gas-phase reaction Ru(Me-amd)2(CO)2 → Ru(Me-amd)(CO)2 + Me-amd, Me-amd: N,N'-dimethylacetamidinate
functional: a collision-limit estimate on r2SCAN-D4//PBE0-D3(BJ) with Lindemann falloff
remark: not checked against measurements
log10 of the upper limit to the rate constant in s⁻¹ at 300 °C in 100 Pa of N2: -5.5

the gas-phase reaction RuI3 → RuI2 + I
functional: a collision-limit estimate on CCSD(T)//PBE0-D3(BJ) with Lindemann falloff
remark: not checked against measurements; the program warned about an electronic state; spin-orbit coupling is treated only roughly
log10 of the upper limit to the rate constant in s⁻¹ at 300 °C in 100 Pa of N2: -2.6